Calculated properties

formula  case  method  remark  result
the reaction CCC* → C2* + C* on Al-terminated Al3Ti(110)  -  optB88-vdW//rev-vdW-DF2  not checked against measurements  reaction energy (each species adsorbed separately) 1.57 eV
scission of surface-bound CH3C(C)CHC(C)CH3 into surface-bound CH3C(C)CHCCH3 and a carbon adatom on Ru(0001)  -  RPBE//rev-vdW-DF2  not checked against measurements  reaction energy (each species adsorbed separately) 0.61 eV
Si(100)-(2×1), with one Br on each dimer atom  etch step (*Si)2SiBr2 + H(g) → (*Si)SiHBr2 + *Si• (H• breaking the Si-Si back bond; once the site has reacted with 1 Br2), 1.18 nm² cell  rev-vdW-DF2//r²SCAN+rVV10  not checked against measurements; includes the strain of a crowded layer; one ligand starts as a bridge to another atom; other bonds change too  reaction energy (from the separated reactants to the product) -1.98 eV
amorphous Si3N4 functionalized with NH2 (4.3/nm²) and NH (4.3/nm²)  etch step (*N)2SiF2 + HF(g) → (*N)SiF3 + *NH (HF breaking the Si-N back bond; once the site has reacted with 1 HF), attack on the 1.73 Å bond of the Si with pre-reaction bonds to F (1.59, 1.61 Å) and N (1.73, 1.75 Å), in a cell of 1.16 nm²  HSE06-D3(BJ)//r²SCAN+rVV10  not checked against measurements; its edge-sharing tetrahedra may be unusually reactive; one patch of a glass that a learned potential made; one site of one small amorphous model; the surface is metastable, as it has a lower form  reaction energy (from the separated reactants to the product) -0.07 eV
the reaction Ti(CH3)2* → Ti(CH3)* + CH3* on Si-terminated C54-TiSi2(111)  -  optB88-vdW//rev-vdW-DF2  this method puts whole depositions too far uphill  reaction energy (each species adsorbed separately) -0.30 eV
scission of chemisorbed SiCl2I2 into adsorbed SiClI2 and adsorbed Cl on CsCl-type RuSi(110) with Ru/Si termination  -  optB88-vdW//rev-vdW-DF2  not checked against measurements  reaction energy (each species adsorbed separately) -1.17 eV
amorphous MoO3 with an OH density of 4.1 nm⁻², as a model of native Mo oxide  reaction [C4H9S]* + Hf(NMe2)4 → NMe2* + [C4H9S]Hf(NMe2)3 (Hf(NMe2)4 = tetrakis(dimethylamido)hafnium) at a full inhibitor layer of butanethiol (bound by BuSH + OH* → C4H9S* + H2O; 4.1 per nm²), less one molecule per cell,, surface cell area 1.46 nm²  optB88-vdW//r²SCAN+rVV10  not checked against measurements; in the adsorbed product the ligand only bridges to the surface; one patch of a glass that a learned potential made  reaction energy (from the separated reactants to the adsorbed products) -0.61 eV
surface reaction BH3(ads) + Cl(ads) → BH2(ads) + HCl(ads) on Mo(110)  -  rev-vdW-DF2  not checked against measurements  reaction energy (each species adsorbed separately) 2.29 eV